Computed values

- Cu2 Te3 Ti1 in Pmmn, temperature: 600, bands: hse06, carriers: holes, doping: 19: phonons at Γ and the response to a field (r2SCAN+rVV10) static dielectric constant ε_s (AMSET input) 12.6, effective polar-mode energy E_po 26 meV
- Al4Rh2O9 in P63/mmc: HSE06 ΔH_f -2.36 eV/atom
- C2 N4 Si5 in P31m, temperature: 300, grain: 20: Boltzmann equation in PET-MAD, on a structure that the potential relaxed and DFT didn't mean LTC in 20 nm grains at 300 K from Boltzmann transport calculations using a machine-learned force field 17.47 W m⁻¹ K⁻¹
- Al1 Ir2 Sb3 Te2 in Pc: r2SCAN bulk modulus 100 GPa
- WMo3Se2S6 in P3m1: HSE06+D3 theoretical E_gap 1.18 eV
- tantalum carbide (TaC) in P6_3/mmc: r2SCAN theoretical E_gap 0.00 eV
- Ni2GeO4 in Fd-3m: r2SCAN+U bulk modulus 208 GPa; vs observed: bulk modulus = 203 GPa
- O7 Sr3 W2 (001) in I4/mmm: r2SCAN electron work function 1.68 eV
- Hf6 Li1 N8 in Fm-3m: r2SCAN theoretical E_gap 0.00 eV
- InGa3S4 in P3m1, (0001) surface: r2SCAN+rVV10 E_surf 0.13 J m-2
- Ge1 Sb1 Sc1 in P4/nmm: r2SCAN+rVV10 net magnetization 0.00 μB/atom
- Cr1 Ge1 O4 in Cmmm: r2SCAN ΔH_f -1.97 eV/atom
- SrY2Te4 in P2/m, (011) surface: r2SCAN+rVV10 E_surf 0.58 J m-2
- Hf3 O8 Si1 in I-42m: r2SCAN low-frequency dielectric constant 19.8
- Ge1 Hf3 N1 in Cmcm: r2SCAN, for the best-conducting or the mean polarisation (remark: above a zero of ε1 at 1.27 eV that is too damped to count) lowest plasmon resonance energy (max-conductivity or avg. polarization) 19.62 eV
- Al3 Ba2 Ga9 La2 N18 Th2 (110) in P1: PBEsol E_surf 1.15 J m-2